Simulation summary

| crystal | case | functional | remark | result |
|---|---|---|---|---|
| bimolecular oxidative-addition reaction between Pt(PF3)3(g) and CH3CH2I(g) producing Pt(C2H5)I(PF3)3(g) | - | r²SCAN-D4//ωB97X-D3(BJ) | the same calculation in ωB97M-V missed its lab check on transition metals' reaction enthalpies; the path may end in a higher isomer of the product | ΔH_rxn at 298 K -56.1 kJ mol⁻¹ |
| bimolecular oxidative-addition reaction between RhH(PF3)3(g) and NH3(g) producing RhH2(NH2)(PF3)3(g) | - | PBE0-D3(BJ)//ωB97X-D3(BJ) | the same calculation in ωB97M-V missed its lab check on transition metals' reaction enthalpies; a species has a lower, rearranged form; a species is a high-lying triplet, not what would really form | ΔH_rxn at 298 K 254.4 kJ mol⁻¹ |
| In(CH2)(CH3)2 + CHF3 abstraction channel of the gas-phase In(CH3)3 + CF3 reaction | - | PW6B95-D3(BJ)//ωB97X-D3(BJ) | - | ΔH_rxn at 298 K -17.9 kJ mol⁻¹ |
| the gas-phase ligand exchange GeH4 + AlI3 → GeH3I + AlHI2 | - | CCSD(T)//ωB97X-D3(BJ) | not checked against measurements | ΔH_rxn at 298 K 68.1 kJ mol⁻¹ |
| bimolecular oxidative-addition reaction between Mo(C6H6)(CO)2(g) and SiH2Cl2(g) producing Mo(SiH2Cl)(C6H6)Cl(CO)2(g) | - | PBE0-D3(BJ)//ωB97X-D3(BJ) | the same calculation in ωB97M-V missed its lab check on transition metals' reaction enthalpies; the path may end in a higher isomer of the product | ΔH_rxn at 298 K -107.4 kJ mol⁻¹ |
| gas-phase reaction Zn(C2H5)2 → ZnH(C2H5) + C2H4 | - | CCSD(T)//PBE0-D3(BJ) | the same calculation in ωB97M-V missed its lab check | enthalpy of reaction at 298 K 105.9 kJ mol⁻¹ |
| GeH2F2 + HF → GeHF3 + H2 (gas-phase protonolysis) | - | ωB97M-V//ωB97X-D3(BJ) | - | ΔH_rxn at 298 K -58.2 kJ mol⁻¹; ΔG_rxn (100 °C, 1 bar) -48.6 kJ mol⁻¹; ΔG_rxn (200 °C, 1 bar) -46.4 kJ mol⁻¹; ΔG_rxn (300 °C, 1 bar) -44.4 kJ mol⁻¹; ΔG_rxn (400 °C, 1 bar) -42.5 kJ mol⁻¹ |
| Ga(CH3)2Cl + HCl → Ga(CH3)Cl2 + CH4 (gas-phase protonolysis) | - | CCSD(T)//ωB97X-D3(BJ) | - | ΔH_rxn at 298 K -121.1 kJ mol⁻¹ |
| the gas-phase ligand exchange GaHF2 + BH3 → GaH2F + BH2F | - | r²SCAN-D4//ωB97X-D3(BJ) | not checked against measurements | ΔH_rxn at 298 K -60.8 kJ mol⁻¹ |
| gas-phase oxidative addition Rh(C2H4)Cp + Cl2 → Rh(C2H4)CpCl2 | - | r²SCAN-D4//ωB97X-D3(BJ) | the same calculation in ωB97M-V missed its lab check on transition metals' reaction enthalpies | ΔH_rxn at 298 K -336.5 kJ mol⁻¹ |
| gas-phase protolysis Ru(EtCp)(dmpd) + HI → Ru(dmpd)I + EtCpH | EtCpH: 1-ethylcyclopentadiene, dmpd: 2,4-dimethylpentadienyl | PW6B95-D3(BJ)//ωB97X-D3(BJ) | the same calculation in ωB97M-V missed its lab check on transition metals' reaction enthalpies | ΔH_rxn at 298 K 124.2 kJ mol⁻¹ |
| Ta(CH3O)2Br3 + CH3OH → Ta(CH3O)3Br2 + HBr (gas-phase protonolysis) | - | ωB97M-V//ωB97X-D3(BJ) | this method missed its lab check on transition metals' reaction enthalpies | ΔH_rxn at 298 K -14.5 kJ mol⁻¹; ΔG_rxn (100 °C, 1 bar) -9.7 kJ mol⁻¹; ΔG_rxn (200 °C, 1 bar) -8.3 kJ mol⁻¹; ΔG_rxn (300 °C, 1 bar) -7.1 kJ mol⁻¹; ΔG_rxn (400 °C, 1 bar) -5.9 kJ mol⁻¹ |
| exchange reaction InHF2(g) + SiH4(g) → InH2F(g) + SiH3F(g) | - | r²SCAN-D4//ωB97X-D3(BJ) | not checked against measurements | ΔH_rxn at 298 K -65.2 kJ mol⁻¹ |
| exchange reaction Hf(CH3O)2(CH3)2(g) + Al(CH3)3(g) → Hf(CH3O)(CH3)3(g) + Al(CH3O)(CH3)2(g) | - | ωB97M-V//ωB97X-D3(BJ) | not checked against measurements | ΔH_rxn at 298 K 47.9 kJ mol⁻¹; ΔG_rxn (100 °C, 1 bar) 45.2 kJ mol⁻¹; ΔG_rxn (200 °C, 1 bar) 44.2 kJ mol⁻¹; ΔG_rxn (300 °C, 1 bar) 43.1 kJ mol⁻¹; ΔG_rxn (400 °C, 1 bar) 42.0 kJ mol⁻¹ |
| Ta(CH3)3Cl2 + N2H4 → Ta(NH2NH)(CH3)3Cl + HCl (gas-phase protonolysis) | - | PBE0-D3(BJ)//ωB97X-D3(BJ) | the same calculation in ωB97M-V missed its lab check on transition metals' reaction enthalpies | ΔH_rxn at 298 K 15.8 kJ mol⁻¹ |
| the gas-phase protolysis SiF4 + CH3SH → SiF3SCH3 + HF | - | PBE0-D3(BJ)//ωB97X-D3(BJ) | - | ΔH_rxn at 298 K 79.3 kJ mol⁻¹ |
| the gas-phase oxidative addition Ir(hfac)(CO)2 + H2O → IrH(hfac)(OH)(CO)2 | hfac: hexafluoroacetylacetonate | ωB97M-V//ωB97X-D3(BJ) | this method missed its lab check on transition metals' reaction enthalpies | ΔH_rxn at 298 K 33.1 kJ mol⁻¹; ΔG_rxn (100 °C, 1 bar) 88.1 kJ mol⁻¹; ΔG_rxn (200 °C, 1 bar) 102.9 kJ mol⁻¹; ΔG_rxn (300 °C, 1 bar) 117.6 kJ mol⁻¹; ΔG_rxn (400 °C, 1 bar) 132.0 kJ mol⁻¹ |
| exchange reaction PtF6(g) + BCl3(g) → PtClF5(g) + BCl2F(g) | - | r²SCAN-D4//ωB97X-D3(BJ) | not checked against measurements; strong spin-orbit coupling is left out | ΔH_rxn at 298 K -132.2 kJ mol⁻¹ |
| vapor-phase conversion of TaF5 to Ta(CH3C(O)O)F4 by protonolysis with CH3C(O)OH (byproduct HF) | - | PBE0-D3(BJ)//ωB97X-D3(BJ) | the same calculation in ωB97M-V missed its lab check on transition metals' reaction enthalpies | ΔH_rxn at 298 K -12.4 kJ mol⁻¹ |
| Hf(CH3O)(OH)3 + H2O → Hf(OH)4 + CH3OH (gas-phase protonolysis) | - | ωB97M-V//ωB97X-D3(BJ) | this method missed its lab check on transition metals' reaction enthalpies | ΔH_rxn at 298 K 7.5 kJ mol⁻¹; ΔG_rxn (100 °C, 1 bar) 5.1 kJ mol⁻¹; ΔG_rxn (200 °C, 1 bar) 3.4 kJ mol⁻¹; ΔG_rxn (300 °C, 1 bar) 1.5 kJ mol⁻¹; ΔG_rxn (400 °C, 1 bar) -0.6 kJ mol⁻¹ |
| the gas-phase protolysis RhCl(PF3)2 + CH3CH(CH3)OH → Rh(CH3CH(CH3)O)(PF3)2 + HCl | - | PW6B95-D3(BJ)//ωB97X-D3(BJ) | the same calculation in ωB97M-V missed its lab check on transition metals' reaction enthalpies | ΔH_rxn at 298 K 76.4 kJ mol⁻¹ |
| the gas-phase ligand exchange Al(C2H5)F2 + Zn(C2H5)2 → Al(C2H5)2F + Zn(C2H5)F | - | PW6B95-D3(BJ)//ωB97X-D3(BJ) | not checked against measurements | ΔH_rxn at 298 K 74.3 kJ mol⁻¹ |
| the gas-phase insertion Ta(CH3)3Cl2 + SiHCl → Ta(SiHClCH3)(CH3)2Cl2 | - | PBE0-D3(BJ)//ωB97X-D3(BJ) | the same calculation in ωB97M-V missed its lab check on transition metals' reaction enthalpies | ΔH_rxn at 298 K -221.5 kJ mol⁻¹ |
| the gas-phase ligand exchange WO2Cl2 + Ga(CH3)3 → WO2(CH3)Cl + Ga(CH3)2Cl | - | PBE0-D3(BJ)//ωB97X-D3(BJ) | not checked against measurements | ΔH_rxn at 298 K -33.2 kJ mol⁻¹ |
| W(CH3)6 + HCl → W(CH3)5Cl + CH4 (gas-phase protonolysis) | - | PBE0-D3(BJ)//ωB97X-D3(BJ) | the same calculation in ωB97M-V missed its lab check on transition metals' reaction enthalpies | ΔH_rxn at 298 K -156.5 kJ mol⁻¹ |
| reaction TaI5(g) + SiHCl3(g) → Ta(SiCl3)I4(g) + HI(g) | - | PBE0-D3(BJ)//ωB97X-D3(BJ) | not checked against measurements; an atom bridges the metal and another atom in the product | ΔH_rxn at 298 K 93.4 kJ mol⁻¹ |
| bimolecular oxidative-addition reaction between IrH(PF3)3(g) and NH3(g) producing IrH2(NH2)(PF3)3(g) | - | r²SCAN-D4//ωB97X-D3(BJ) | the same calculation in ωB97M-V missed its lab check on transition metals' reaction enthalpies; a species has a lower, rearranged form; strong spin-orbit coupling is left out; the path may end in a higher isomer of the product; a species is a high-lying triplet, not what would really form | ΔH_rxn at 298 K 196.0 kJ mol⁻¹ |
| gas-phase reaction MoH2Cp2 + Si(NH2)(OSiH3)3 → MoH(NH2)Cp2 + SiH(OSiH3)3 | second reactant: a molecular model of an amino group on oxide; surface modeled: silicon oxynitride | r²SCAN-D4//ωB97X-D3(BJ) | not checked against measurements | ΔH_rxn at 298 K 135.3 kJ mol⁻¹ |
| W(NH2)3Cl3 + NH3 → W(NH2)4Cl2 + HCl (gas-phase protonolysis) | - | ωB97M-V//ωB97X-D3(BJ) | this method missed its lab check on transition metals' reaction enthalpies | ΔH_rxn at 298 K 48.2 kJ mol⁻¹; ΔG_rxn (100 °C, 1 bar) 46.6 kJ mol⁻¹; ΔG_rxn (200 °C, 1 bar) 45.8 kJ mol⁻¹; ΔG_rxn (300 °C, 1 bar) 44.8 kJ mol⁻¹; ΔG_rxn (400 °C, 1 bar) 43.6 kJ mol⁻¹ |
| bimolecular oxidative-addition reaction between MoBr4(g) and HI(g) producing MoHBr4I(g) | - | PW6B95-D3(BJ)//ωB97X-D3(BJ) | the same calculation in ωB97M-V missed its lab check on transition metals' reaction enthalpies; a species has a lower, rearranged form | ΔH_rxn at 298 K 102.0 kJ mol⁻¹ |
| bimolecular gas-phase insertion step GeH2 + TiF4 → Ti(GeH2F)F3 | - | PBE0-D3(BJ)//ωB97X-D3(BJ) | the same calculation in ωB97M-V missed its lab check on transition metals' reaction enthalpies; the bond is only partly broken in the product | ΔH_rxn at 298 K -52.9 kJ mol⁻¹ |
| the gas-phase abstraction Nb(CH3O)5 + OH → Nb(CH3O)4(HCHO) + H2O | - | ωB97M-V//ωB97X-D3(BJ) | this method missed its lab check on transition metals' reaction enthalpies | ΔH_rxn at 298 K -103.0 kJ mol⁻¹; ΔG_rxn (100 °C, 1 bar) -108.5 kJ mol⁻¹; ΔG_rxn (200 °C, 1 bar) -110.1 kJ mol⁻¹; ΔG_rxn (300 °C, 1 bar) -111.8 kJ mol⁻¹; ΔG_rxn (400 °C, 1 bar) -113.6 kJ mol⁻¹ |